Computed values

[HSE06] CaGa3Al (No. 107), (100) slab, 6.5 Å thick layer (remark: doubtful: it includes the strain energy of another functional's geometry): surface energy γ = 0.76 J m-2
[MS-B86bl] Mg7InSn2 (No. 139), (100) slab, 9.6 Å thick layer (remark: doubtful: it includes the strain energy of another functional's geometry): surface energy γ = 0.58 J m-2
[r2SCAN+rVV10] Ti2IrSi2 (No. 127), (100) slab, 12.2 Å thick layer (remark: doubtful: it includes the strain energy of another functional's geometry): surface energy γ = 2.54 J m-2
[PBEsol] CdSn3Te4 (P4/mmm), (110) surface, 15.5 Å film: surface energy γ = 0.25 J m-2